First-principles data

At the DFT-HSE06 level, the (001) facet of Gd5Y11O24 (P1) (top layer O, then YO, O and Y2O, from the bulk band edges) shows an ionization energy of 5.86 eV. According to DFT-HSE06, a randomly mixed alloy of CuxAg1−xInTe2 (x = 0.1) (I-42d) has a calculated band gap with spin-orbit coupling of 0.80 eV and a calculated gap bowing of 0.10 eV. At the DFT-r2SCAN level, the (110) facet of RbY3F10 (Fm-3m) (top layer F (out of 5 F), then 2 F, 2 Y, 4 F (out of 5 F) and Rb2Y2F6) shows a surface energy of 0.65 J/m2. At the r2SCAN+rVV10 with HSE06 band edges level, a Mg atom occupying a Ho lattice site in CsHoCdTe3 (Cmcm) (growth conditions giving the lowest defect formation energy) (remark: further charges may be stable) shows a formation energy with Fermi level in mid gap of -0.04 eV. According to DFT-r2SCAN, the (01-12) surface of PdHfF6 (R-3) (ending in F over 2 F, from the bulk band edges) has an ionization energy of 8.50 eV. At the r2SCAN+rVV10 with HSE06 band edges level, a F atom occupying a Te lattice site in Cs2Te2 (Pbam) shows a transition level above valence band (0/-1) of 0.79 eV and a transition level below conduction band (0/-1) of 1.04 eV. According to DFT-r2SCAN, the (10-10) surface of NaNbS2 (P63/mmc) (ending in S over NaNb) has a work function of 4.43 eV. At the r2SCAN with HSE06 band edges level, a Ge-on-Zn antisite in orthorhombic zinc germanium nitride (chemical potentials set by the host's decomposition products) shows a formation energy with Fermi level at valence band top (charge +2) of -2.45 eV and a formation energy with Fermi level at valence band top (charge 0) of 3.67 eV. According to DFT-r2SCAN, the (110) facet of perovskite Ti3AlC (top layer TiAlC, then 2 Ti) has a work function of 3.61 eV. According to DFT-r2SCAN, a neutral N vacancy defect in ScTi2N2 (Immm) (N-rich) has a unrelaxed formation energy of 4.83 eV and a change of net moment of 0.0 μB. According to r2SCAN+rVV10, the (010) facet of Rb2TeSe2 (Cmc21) (top layer Rb, then Rb and 2 Se) has a tensile surface stress averaged over directions of 0.1 N/m. At the DFT-r2SCAN level, the (111) facet of BaC2 (barium carbide) (C2/c) (top layer C, then Ba, from the bulk band edges) shows an ionization energy of 4.85 eV. According to DFT-r2SCAN, the (10-11) facet of Co5Ni (P-62m) (top layer a half-occupied layer of Co, then Co, Co and Ni) has a work function of 4.31 eV. At the r2SCAN+rVV10 with HSE06 band edges level, a K atom occupying a Ba lattice site in Ba3In2P4 (C2/c) (at (0.12, 0.37, 0.54), Wyckoff 8f) shows a transition level above valence band (0/-1) of 0.02 eV and a transition level below conduction band (0/-1) of 1.80 eV. According to DFT-r2SCAN, the complex formed by a La atom occupying an Al lattice site and a Ca atom occupying an Al lattice site in α-alumina (R-3c) has a transition level above valence band (0/-1) of 0.99 eV. At the DFT-HSE06 level, C migration by the vacancy mechanism in BN (hexagonal, on N's site, paired with a vacancy of N, charge 0) (remark: this method missed its lab check) shows a migration barrier (in all three dimensions) of 6.14 eV.